tetragonal thorium nickel arsenide (ThNiAs) (I4₁md, #109) | r2SCAN | imaginary dielectric function ε2 (interband only) at 3 eV: 12 | imaginary dielectric function ε2 (interband only) at 5 eV: 8.6
tetragonal barium indium gallium germanide (Ba₂In₄Ga₃Ge) (P4̄m2, #115) | r2SCAN | imaginary dielectric function ε2 (interband only) at 3 eV: 16 | imaginary dielectric function ε2 (interband only) at 5 eV: 4.7
La2Cu2Ga (Cmmm) | r2SCAN | imaginary dielectric function ε2 (interband only) at 0.5 eV: 83 | imaginary dielectric function ε2 (interband only) at 0.75 eV: 68 | imaginary dielectric function ε2 (interband only) at 1 eV: 35 | imaginary dielectric function ε2 (interband only) at 1.25 eV: 23 | imaginary dielectric function ε2 (interband only) at 1.5 eV: 20 | imaginary dielectric function ε2 (interband only) at 2 eV: 19
tetragonal calcium iridium antimonide (CaIrSb₂) (P4/nmm, #129) | r2SCAN | imaginary dielectric function ε2 (interband only) at 0.5 eV: 61 | imaginary dielectric function ε2 (interband only) at 0.75 eV: 37 | imaginary dielectric function ε2 (interband only) at 1 eV: 31 | imaginary dielectric function ε2 (interband only) at 1.25 eV: 22 | imaginary dielectric function ε2 (interband only) at 1.5 eV: 17 | imaginary dielectric function ε2 (interband only) at 2 eV: 13